Calculated properties

With r2SCAN+rVV10, we obtain for orthorhombic Ca2Se4Si [Ama2, no. 40] an average electron effective mass of 0.55 m₀.